{"compound": "4H-SiC covered by amorphous Dy0.6Ga0.4O1.5", "method": "dielectric-dependent PBE0", "remark": "a learned potential made the glass; 4f levels left out", "theoretical insulator band gap [eV]": 5.334}
{"compound": "InAs covered by amorphous Be0.6Ge0.4O1.2N0.13", "method": "dielectric-dependent PBE0", "remark": "a learned potential made the glass; this method failed its lab check", "theoretical insulator band gap [eV]": 5.937}